r2SCAN+rVV10 run on atomic N adsorbed on hydroxylated wurtzite ZnO(10-10), with 3.0 terminal OH, 3.0 bridging OH and 3.0 H2O per nm², coverage 0.75 per nm² (remark: at best metastable, as a reacted form is lower in r2SCAN+rVV10; a bond of the surface opens) finished: E_def(surface) = 1.83 eV, interaction energy of the strained adsorbate and surface in the distortion/interaction analysis = -2.79 eV, adsorption energy contribution from nonlocal vdW correlation = -0.10 eV, change in vibrational zero-point energy (ZPE) due to adsorption = 0.09 eV, highest harmonic vibrational frequency of the adsorbate = 957 cm⁻¹
r2SCAN+rVV10 run on ZrCl4 on the bare tungsten (110) surface, coverage 0.88 per nm², intact (remark: partly dissociated, with a bond stretched by over 18%) finished: E_def(surface) = 0.33 eV, adsorbate distortion energy = 3.84 eV, interaction energy of the strained adsorbate and surface in the distortion/interaction analysis = -7.61 eV, adsorption energy contribution from nonlocal vdW correlation = -0.86 eV, change in vibrational zero-point energy (ZPE) due to adsorption = 0.02 eV, highest harmonic vibrational frequency of the adsorbate = 299 cm⁻¹
r2SCAN+rVV10 run on SiMe3(OH) adsorbed on amorphous HfO2 with 6.7 OH per nm², coverage 0.84 per nm², intact (remark: one small patch, and a learned potential made the glass) finished: E_def(surface) = 0.58 eV, adsorbate distortion energy = 0.12 eV, interaction energy of the strained adsorbate and surface in the distortion/interaction analysis = -2.02 eV, adsorption energy contribution from nonlocal vdW correlation = -0.51 eV
r2SCAN+rVV10 run on SiF4 adsorbed on bare α-quartz SiO2(0001), closed by siloxane bridges, coverage 0.70 per nm², intact finished: E_def(surface) = 0.00 eV, adsorbate distortion energy = 0.00 eV, interaction energy of the strained adsorbate and surface in the distortion/interaction analysis = -0.28 eV, adsorption energy contribution from nonlocal vdW correlation = -0.16 eV, change in vibrational zero-point energy (ZPE) due to adsorption = 0.01 eV, highest harmonic vibrational frequency of the adsorbate = 1025 cm⁻¹
r2SCAN+rVV10 run on BuOH adsorbed on bare θ-TaN(0001), ending in Ta, coverage 1.12 per nm², intact (remark: the surface is metastable, as it has a lower form; at best metastable, as a reacted form is lower in r2SCAN+rVV10) finished: E_def(surface) = 0.11 eV, adsorbate distortion energy = 0.06 eV, interaction energy of the strained adsorbate and surface in the distortion/interaction analysis = -1.57 eV, adsorption energy contribution from nonlocal vdW correlation = -0.44 eV
r2SCAN+rVV10 run on ethylene glycol adsorbed on hydroxylated α-Al2O3(0001), with 15.3 bridging OH per nm², coverage 0.73 per nm², intact finished: E_def(surface) = 0.16 eV, adsorbate distortion energy = 0.18 eV, interaction energy of the strained adsorbate and surface in the distortion/interaction analysis = -1.37 eV, adsorption energy contribution from nonlocal vdW correlation = -0.26 eV
r2SCAN+rVV10 run on acetic acid molecule adsorbed on the bare (100) surface of MgO, coverage 0.71 per nm², intact (remark: at best metastable, as a reacted form is lower in r2SCAN+rVV10) finished: E_def(surface) = 0.10 eV, adsorbate distortion energy = 0.03 eV, interaction energy of the strained adsorbate and surface in the distortion/interaction analysis = -0.75 eV, adsorption energy contribution from nonlocal vdW correlation = -0.20 eV
r2SCAN+rVV10 run on atomic chlorine adsorbed on the AlN(10-10) surface with one OH on each topmost Al atom and one H on each topmost N atom, coverage 1.08 per nm² (remark: the surface is metastable, as it has a lower form) finished: E_def(surface) = 0.17 eV, interaction energy of the strained adsorbate and surface in the distortion/interaction analysis = -1.02 eV, adsorption energy contribution from nonlocal vdW correlation = -0.13 eV, change in vibrational zero-point energy (ZPE) due to adsorption = 0.02 eV, highest harmonic vibrational frequency of the adsorbate = 172 cm⁻¹
r2SCAN+rVV10 run on acetic acid adsorbed on bare β-Ga2O3(010), coverage 0.73 per nm², intact (remark: the surface is metastable, as it has a lower form; at best metastable, as a reacted form is lower in r2SCAN+rVV10; a bond of the surface opens) finished: E_def(surface) = 2.13 eV, adsorbate distortion energy = 2.34 eV, interaction energy of the strained adsorbate and surface in the distortion/interaction analysis = -6.62 eV, adsorption energy contribution from nonlocal vdW correlation = -0.30 eV
r2SCAN+rVV10 run on (benzene)(1,3-cyclohexadiene)ruthenium adsorbed on Si(100)-(2×1), with one OH and one H on each dimer, and every OH on the same side of the row, coverage 0.85 per nm², intact finished: E_def(surface) = 0.23 eV, adsorbate distortion energy = 0.08 eV, interaction energy of the strained adsorbate and surface in the distortion/interaction analysis = -1.11 eV, adsorption energy contribution from nonlocal vdW correlation = -0.50 eV
r2SCAN+rVV10 run on TiCl4 on clean TiN(100), coverage 0.86 per nm², intact finished: E_def(surface) = 0.93 eV, adsorbate distortion energy = 3.10 eV, interaction energy of the strained adsorbate and surface in the distortion/interaction analysis = -8.42 eV, adsorption energy contribution from nonlocal vdW correlation = -0.67 eV, change in vibrational zero-point energy (ZPE) due to adsorption = 0.03 eV, highest harmonic vibrational frequency of the adsorbate = 600 cm⁻¹
r2SCAN+rVV10 run on HfCl4/4H-SiC(11-20) (bare), coverage 0.93 per nm², intact finished: E_def(surface) = 0.61 eV, adsorbate distortion energy = 1.85 eV, interaction energy of the strained adsorbate and surface in the distortion/interaction analysis = -5.50 eV, adsorption energy contribution from nonlocal vdW correlation = -0.57 eV, change in vibrational zero-point energy (ZPE) due to adsorption = 0.03 eV, highest harmonic vibrational frequency of the adsorbate = 397 cm⁻¹
r2SCAN+rVV10 run on AlMe2(OiPr) adsorbed on bare Mo(110), coverage 0.89 per nm², intact (remark: at best metastable, as a reacted form is lower in r2SCAN+rVV10) finished: E_def(surface) = 0.35 eV, adsorbate distortion energy = 1.68 eV, interaction energy of the strained adsorbate and surface in the distortion/interaction analysis = -4.86 eV, adsorption energy contribution from nonlocal vdW correlation = -0.73 eV
r2SCAN+rVV10 run on adsorption system of PCl3 on hydroxylated ZrO2(-111) (monoclinic phase), 4.5 bridging OH nm^-2, coverage 0.75 per nm², intact (remark: at best metastable, as a reacted form is lower in r2SCAN+rVV10) finished: E_def(surface) = 0.03 eV, adsorbate distortion energy = 0.01 eV, interaction energy of the strained adsorbate and surface in the distortion/interaction analysis = -0.85 eV, adsorption energy contribution from nonlocal vdW correlation = -0.39 eV, change in vibrational zero-point energy (ZPE) due to adsorption = 0.02 eV, highest harmonic vibrational frequency of the adsorbate = 489 cm⁻¹
r2SCAN+rVV10 run on SiH2Cl2 adsorbed on bare NiSi(010), in the setting Pnma, whose b is the shortest axis, coverage 0.89 per nm², intact (remark: the thin slab distorts; the surface is metastable, as it has a lower form; at best metastable, as a reacted form is lower in r2SCAN+rVV10) finished: E_def(surface) = 0.29 eV, adsorbate distortion energy = 3.79 eV, interaction energy of the strained adsorbate and surface in the distortion/interaction analysis = -5.69 eV, adsorption energy contribution from nonlocal vdW correlation = -0.43 eV, change in vibrational zero-point energy (ZPE) due to adsorption = -0.02 eV, highest harmonic vibrational frequency of the adsorbate = 2225 cm⁻¹
r2SCAN+rVV10 run on Cl2 on clean InP(110), coverage 0.68 per nm², intact (remark: at best metastable, as a reacted form is lower in r2SCAN+rVV10) finished: E_def(surface) = 0.06 eV, adsorbate distortion energy = 0.33 eV, interaction energy of the strained adsorbate and surface in the distortion/interaction analysis = -1.00 eV, adsorption energy contribution from nonlocal vdW correlation = -0.17 eV, change in vibrational zero-point energy (ZPE) due to adsorption = 0.01 eV, highest harmonic vibrational frequency of the adsorbate = 267 cm⁻¹
r2SCAN+rVV10 run on AlCl3 on GaN(10-10) capped by one F per surface Ga and one H per surface N, coverage 1.01 per nm², intact (remark: at best metastable, as a reacted form is lower in r2SCAN+rVV10) finished: E_def(surface) = 0.24 eV, adsorbate distortion energy = 0.40 eV, interaction energy of the strained adsorbate and surface in the distortion/interaction analysis = -2.32 eV, adsorption energy contribution from nonlocal vdW correlation = -0.37 eV, change in vibrational zero-point energy (ZPE) due to adsorption = 0.03 eV, highest harmonic vibrational frequency of the adsorbate = 604 cm⁻¹
r2SCAN+rVV10 run on H2O adsorbed on Pt(111), with a quarter layer of O in fcc hollows (2×2), coverage 0.94 per nm², intact finished: E_def(surface) = 0.04 eV, adsorbate distortion energy = 0.01 eV, interaction energy of the strained adsorbate and surface in the distortion/interaction analysis = -0.67 eV, adsorption energy contribution from nonlocal vdW correlation = -0.17 eV, change in vibrational zero-point energy (ZPE) due to adsorption = 0.09 eV, highest harmonic vibrational frequency of the adsorbate = 3778 cm⁻¹
r2SCAN+rVV10 run on hexafluorobutadiene adsorbed on Ir(111), with a quarter layer of O in fcc hollows (2×2), coverage 0.98 per nm², intact (remark: at best metastable, as a reacted form is lower in r2SCAN+rVV10; a bond of the surface opens) finished: E_def(surface) = 2.86 eV, adsorbate distortion energy = 4.56 eV, interaction energy of the strained adsorbate and surface in the distortion/interaction analysis = -10.42 eV, adsorption energy contribution from nonlocal vdW correlation = -0.79 eV
r2SCAN+rVV10 run on HfCp(NMe2)3 adsorbed on hydroxylated hexagonal La2O3(0001), with 10.0 OH per nm², coverage 0.83 per nm², intact (remark: one of several forms of this termination; the surface is metastable, as it has a lower form) finished: E_def(surface) = 0.52 eV, adsorbate distortion energy = 0.98 eV, interaction energy of the strained adsorbate and surface in the distortion/interaction analysis = -2.84 eV, adsorption energy contribution from nonlocal vdW correlation = -0.90 eV
r2SCAN+rVV10 run on AlCl3 adsorbed on hydroxylated rutile SnO2(110), with 4.7 terminal OH and 4.7 bridging OH per nm², coverage 0.78 per nm², intact (remark: a bond of the surface opens) finished: E_def(surface) = 1.18 eV, adsorbate distortion energy = 0.96 eV, interaction energy of the strained adsorbate and surface in the distortion/interaction analysis = -4.41 eV, adsorption energy contribution from nonlocal vdW correlation = -0.39 eV, change in vibrational zero-point energy (ZPE) due to adsorption = 0.04 eV, highest harmonic vibrational frequency of the adsorbate = 745 cm⁻¹
r2SCAN+rVV10 run on HCl on rutile TiO2(110) with a fluorinated surface of 5.2 terminal and 5.2 bridging F per nm², coverage 0.87 per nm², intact (remark: the surface is metastable, as it has a lower form) finished: E_def(surface) = 0.01 eV, adsorbate distortion energy = 0.00 eV, interaction energy of the strained adsorbate and surface in the distortion/interaction analysis = -0.23 eV, adsorption energy contribution from nonlocal vdW correlation = -0.10 eV, change in vibrational zero-point energy (ZPE) due to adsorption = 0.03 eV, highest harmonic vibrational frequency of the adsorbate = 2905 cm⁻¹
r2SCAN+rVV10 run on C2H4 on the bare cobalt (0001) surface, coverage 1.19 per nm², intact finished: E_def(surface) = 0.06 eV, adsorbate distortion energy = 1.38 eV, interaction energy of the strained adsorbate and surface in the distortion/interaction analysis = -2.82 eV, adsorption energy contribution from nonlocal vdW correlation = -0.32 eV, change in vibrational zero-point energy (ZPE) due to adsorption = 0.00 eV, highest harmonic vibrational frequency of the adsorbate = 3104 cm⁻¹
r2SCAN+rVV10 run on Ta(NMe2)5 adsorbed on β-Si3N4(0001) with 6.0 F and 6.0 NH per nm², coverage 0.67 per nm², intact finished: E_def(surface) = 0.01 eV, adsorbate distortion energy = 0.04 eV, interaction energy of the strained adsorbate and surface in the distortion/interaction analysis = -0.78 eV, adsorption energy contribution from nonlocal vdW correlation = -0.61 eV
r2SCAN+rVV10 run on H2Se on the bare copper (111) surface, coverage 1.14 per nm², intact finished: E_def(surface) = 0.04 eV, adsorbate distortion energy = 0.00 eV, interaction energy of the strained adsorbate and surface in the distortion/interaction analysis = -0.68 eV, adsorption energy contribution from nonlocal vdW correlation = -0.22 eV, change in vibrational zero-point energy (ZPE) due to adsorption = 0.04 eV, highest harmonic vibrational frequency of the adsorbate = 2343 cm⁻¹
r2SCAN+rVV10 run on EtCOOH adsorbed on bare α-MoO3(010), coverage 0.77 per nm², intact finished: E_def(surface) = 0.08 eV, adsorbate distortion energy = 0.07 eV, interaction energy of the strained adsorbate and surface in the distortion/interaction analysis = -0.71 eV, adsorption energy contribution from nonlocal vdW correlation = -0.28 eV
r2SCAN+rVV10 run on H2S on clean IrO2(110), coverage 0.83 per nm², intact (remark: the thin slab distorts; at best metastable, as a reacted form is lower in r2SCAN+rVV10) finished: E_def(surface) = 0.17 eV, adsorbate distortion energy = 0.01 eV, interaction energy of the strained adsorbate and surface in the distortion/interaction analysis = -2.34 eV, adsorption energy contribution from nonlocal vdW correlation = -0.24 eV, change in vibrational zero-point energy (ZPE) due to adsorption = 0.11 eV, highest harmonic vibrational frequency of the adsorbate = 2598 cm⁻¹
r2SCAN+rVV10 run on (2,4-dimethylpentadienyl)(ethylcyclopentadienyl)ruthenium adsorbed on diamond(100)-(2×1), with one H on each dimer atom, coverage 0.99 per nm², intact finished: E_def(surface) = 0.00 eV, adsorbate distortion energy = 0.02 eV, interaction energy of the strained adsorbate and surface in the distortion/interaction analysis = -0.68 eV, adsorption energy contribution from nonlocal vdW correlation = -0.62 eV